Computed values

Compound & Symmetry & System & Functional & Remark & Result \\
\hline
first transition state in the aqueous cleavage of the Ge-F bond of Ge(OH)3-F by HCl & - & 3 further explicit waters, etchant at 1 mol/L, its parts already together, associative path; at this point: Ge-Cl forms & ωB97M-V/SMD//B3LYP-D4 & - & Ge-F Wiberg bond order (bond to the leaving group) 0.62; intrinsic atomic orbital charge on the central Ge 1.82 e; intrinsic atomic orbital charge on the leaving F -0.58 e; Ge-Cl Wiberg bond order (forming bond) 0.12 \\
fluorinated m-HfO₂(1̄11), F areal density 18.3 × 10¹⁴ cm⁻² & - & reaction Hf(OCH3)3* + F* + Si(CH3)3(OCH3)(g) → Hf(OCH3)4* + SiF(CH3)3(g) at a top Hf atom (originally bonded to already come out onto the surface, 6.3 Å from its site, and has 6 F), restructured surface, 1.31 nm² supercell & ωB97M-V//r²SCAN+rVV10 & not checked against measurements; includes a rearrangement of the surface; the surface has many rebuilt forms, and lower ones may exist; the surface is metastable, as it has a lower form & reaction energy of the ligand's uptake -0.34 eV \\
interstitial Al in borosilicate glass at 4 B : 15 Si & - & q = 0, average of the lowest-energy sites of the cells & PBEsol on r²SCAN geometries & not checked against measurements; the glass is a bond-switching model & solution energy (against bulk Al) 2.27 eV; solution energy (against a free Al atom) -1.54 eV \\
cubic Mo & Im3̄m & randomly distributed substitutional Si on Mo sites, defect-to-lattice-site ratio 3.0:100, frozen ions, orientationally averaged & r²SCAN + Kubo-Greenwood on PBEsol geometries & not checked against measurements & residual resistivity 20.2 μΩ cm; residual resistivity per defect concentration 6.7 μΩ cm per % of sites \\
a-Si₃N₄ with 4.3 NH₂/nm² and 4.3 NH/nm² & - & reaction HfI4 → HfI3* + I*, 1.16 nm² supercell & rev-vdW-DF2//r²SCAN+rVV10 & r2SCAN+rVV10 missed its lab check on barriers; its edge-sharing tetrahedra may be unusually reactive; one patch of a glass that a learned potential made; the saddle may be that of another motion; the slab has a lower form & transition-state energy (relative to the separated reactants) -0.39 eV \\
Si(100)-(2×1) with two H atoms per dimer, one at each end & - & Al atom (in C4H10AlO; bonded to O and C, and to Si of the surface) of the adsorbed product of the step Si-H* + AlMe2(OiPr) → Si-AlMe(OiPr)* + CH4, adsorbed at an areal density of 0.85/nm² & r²SCAN on r²SCAN+rVV10 geometries & the product may have lower forms & Bader charge of Al (ground state) 2.17 e; Bader charge of Al (with the core hole, counting its charge) 1.54 e; adsorbate's gain of Bader electrons with the core hole (which overstates the charge transfer) 1.17 \\
otherwise Cl-covered Si(001)-2×1 & - & reaction Cl* + H* → HCl(g) (recombinative desorption) at the two atoms of one dimer (Si-Cl and Ge-H), 2.36 nm² cell & HSE06-D3(BJ)//r²SCAN+rVV10 & not checked against measurements & reaction energy (to the separated products) 2.60 eV; reaction energy (to the adsorbed products, before desorption) 1.95 eV; desorption energy of the gaseous product 0.65 eV \\
pristine TiN(100) & - & reaction [C5H7O2]* + Hf(NMe2)4 → NMe2* + [C5H7O2]Hf(NMe2)3* (Hf(NMe2)4 = tetrakis(dimethylamido)hafnium) at a full inhibitor layer of acetylacetone (enol) (bound by Hacac → C5H7O2* + ½ H2; 3.4 per nm²), less one molecule per cell,, in-plane cell area 1.78 nm², pressure of the gas 10 Pa & transition-state theory on rev-vdW-DF2//r²SCAN+rVV10 & not checked against measurements; other bonds change too; with estimated vibrations & log10 of the reverse rate constant in s⁻¹ (250 °C) 1.7 \\
splitting of chemisorbed SiHCl into adsorbed SiCl and a hydrogen adatom on Si-terminated MoSi₂(112) with the tetragonal structure & - & - & harmonic transition-state theory on rev-vdW-DF2 & this method missed its lab check on barriers; the surface itself rearranges; the barrier may be too low, as DFT didn't follow the whole path & log10 of the backward rate constant in s⁻¹ (300 °C, per site at unit coverages) 6.5 \\
CH₃OH(a) → CH₂OH(a) + H(a) on CoSi₂(110)-Co/Si & - & - & harmonic transition-state theory on optB88-vdW//rev-vdW-DF2 & the same calculation in rev-vdW-DF2 missed its lab check on barriers & log10 of the forward rate constant in s⁻¹ (200 °C) -0.1; log10 of the forward rate constant in s⁻¹ (300 °C) 2.0; log10 of the forward rate constant in s⁻¹ (400 °C) 3.4; log10 of the backward rate constant in s⁻¹ (300 °C, per site at unit coverages) 3.0; log10 of the reaction probability per collision from the gas (300 °C) -8.4 \\
glassy HfO₂ & - & one N2 molecule, at the bottleneck in one periodic cell, closest contact 2.22 Å between N of the gas and Hf of the glass, opening centred 1.59 Å from the nearest atom of the undisturbed structure & r²SCAN+rVV10 & a learned potential made the glass; bonds of the glass change; for the intact gas, which may also react with the glass; the gas only turns or shifts at the saddle; a lower path may be missing & length of the hop over the barrier 0.1 Å; largest net move of an atom of the glass in the hop over the barrier 1.2 Å; barrier of that single hop from its shallower side (at coarser settings) 0.07 eV; barrier of that single hop from its deeper side (at coarser settings) 0.46 eV \\
low-density a-InGaZnO₄ model with ρ = 4.75 g·cm⁻³ & - & O atom (bonded to 1 In and 2 Zn; 2.81 Å from the defect) at an O vacancy holding one H (charge -1; as H on metal; the missing O was bonded to 2 Ga and 1 Zn; nearest metals Zn at 1.7 Å, Ga at 1.7 Å, Ga at 2.9 Å, Ga at 3.5 Å and In at 3.8 Å) & HSE06 on r²SCAN geometries & such values missed their lab check; a learned potential made the glass; metals trap two of the electrons, and in HSE06 such forms are almost never as stable as charge +1 & quadrupole coupling C_Q of ¹⁷O 5.78 MHz \\